LiHg2I (space group Cmcm)
functional: r2SCAN+rVV10
theoretical fundamental gap including spin–orbit effects: 0.00 eV